## V3TiRh2 [P4mm]
PET-OMat-S (machine-learned potential) results
minimum optical phonon frequency ω<sub>min</sub> at the Γ point (imaginary modes negative): 90.41 1/cm

## Al2 Cu3 Ni1 [Cmmm]
DFT-PBEsol results
remark: without LO-TO splitting
highest optical phonon frequency at Γ: 334 1/cm

## Ag1 Al2 Cu1 O4 [I-4]
BLYP results
enthalpy of formation: -2.11 eV/atom

## Li1 S2 Y1 [I4<sub>1</sub>/amd], -1.6% isotropic strain within the (001) plane
DFT-PBEsol results
V/N: 19.4 Å³/atom

## Ag2 Ge1 Sc1 [P4/mmm]
DFT-PBEsol results
ab-plane ρ × λ: 12.20 10⁻¹⁶ Ω m²
bulk resistivity × MFP, c direction: 8.708 10⁻¹⁶ Ω m²
Hill-averaged Poisson ratio: 0.349
longitudinal sound speed in the polycrystalline material: 4.297 km/s
polycrystalline transverse sound velocity: 2.070 km/s
Debye temperature from elastic wave velocities: 266.3 K

## Ni1 Ta1 [P4/nmm]
r²SCAN+rVV10 results
V/N: 14.1 Å³/atom

## Ag1 Al1 Y1 [P-6m2]
rSCAN results
theoretical band gap: 0.00 eV

## Al1 O4 V1 [F-43m], -2% isotropic strain within the (001) plane
DD-RSH-CAM results
theoretical minimum vertical band gap: 8.489 eV